Computed values

HSE06-D3(BJ)//r2SCAN+rVV10 run on hydroxylated α-Al2O3(0001) with 15.3 bridging OH/nm², reaction O-H* + SiH2Cl2 → O-SiH2Cl* + HCl (first ligand exchange), A = 1.37 nm² per surface cell (remark: r2SCAN+rVV10 missed its lab check on barriers; the path ends above the lowest product, and the step's own rise may be far lower) finished: overall energy barrier including desorption (largest rise from any state to a later one) = 0.67 eV
PBE0-D3(BJ)/SMD//B3LYP-D4 run on H3PO4-mediated Si–O bond cleavage of SiF3-OH in water, associative pathway, 3 additional explicit waters, etchant concentration 1 mol/L (remark: this method missed its lab check) finished: ΔG of the first intermediate (adduct) vs. separated reactants at 25 °C = 11.8 kJ/mol, G(TS2) − G(separated reactants) for H transfer at 25 °C = 20.6 kJ/mol, ΔG(IM2) relative to isolated reactants (adduct, T = 25 °C) = 20.4 kJ/mol, ΔG(separated reactants → product complex) at 25 °C = 40.7 kJ/mol
TASK run on near-interface V_Ga, fully strained (pseudomorphic) Al0.25Ga0.75N on GaN(0001), Ga-polar (0001) GaN/Al0.25Ga0.75N interface 1, 4.2 Å into the Al0.25Ga0.75N, site with 4 N bonds (remark: one site in one model; a broken-symmetry spin state; the same calculation in HSE06 missed its lab check) finished: U_eff (q = 0) = 0.86 eV
TASK run on O vacancy near the interface between monoclinic HfO2(001) and amorphous SiO2, HfO2 on top, distance from interface 1 into the amorphous SiO2: 2.0 Å (remark: one site in one model; shallow levels aren't counted; a nearby site is lower; a lower state of another sort isn't counted) finished: favored charge state at EF = EV of monoclinic HfO2 = 2 e, defect charge state favoured when the Fermi level sits at the conduction-band minimum of m-HfO2 = 0.00 e
PBEsol at r2SCAN's lattice run on wurtzite GaN (P63mc), Al on Ga's site next to interstitial Be, charge +2, Cs symmetry (remark: further local modes may be missing) finished: average Be–N bond length over 3 bonds to the defect Be = 1.684 angstrom, average Al–N bond length over 2 bonds to the defect Al = 1.853 angstrom
r2SCAN+rVV10 run on antipolar Pbca ZrO2 (100) slab in vacuum (6 cation layers), reference cell for hkl: 10.1 × 5.3 × 5.1 Å, adsorbate loading per face: 2 HF per 27 Å² (remark: not checked against measurements; the bare film is only metastable; sensitive to the arrangement of H) finished: IE shift vs. bare film (from bulk Ev, avg. of both faces) = 0.26 eV
HSE06 on r2SCAN+rVV10 geometries run on ML GaSe/ML Al2Se3 vdW heterostructure (Al2Se3 in the polar α-In2Se3 phase), 1×1 stacked on 1×1, lattice mismatch accommodated by straining the polar layer, polarized away from GaSe with its sixfold-coordinated side in contact (remark: not checked against measurements) finished: calculated energy gap = 1.5 eV
ωB97M-V//r2SCAN+rVV10 run on LaF3(0001), ligand transfer F* + B(NMe2)3 → NMe2* + BF(NMe2)2, which hands NMe2 to a top La atom (originally bonded to 9 F), 1.33 nm² cell (remark: r2SCAN+rVV10 missed its lab check on barriers; a higher saddle may lie on the way; a lower path may exist; other bonds change too) finished: activation energy Ea, referenced to the adsorbed state = 1.76 eV, transition state energy with respect to the separated reactants = 0.88 eV, Ea,rev (from the adsorbed products) = 0.17 eV, overall barrier including desorption (largest rise from any state to a later one) = 2.07 eV